Simulation summary

At the PBEsol level, a 2D sheet of arsenic selenide (As2Se3) (remark: without LO-TO splitting) shows a top zone-centre optical mode of 263 cm-1.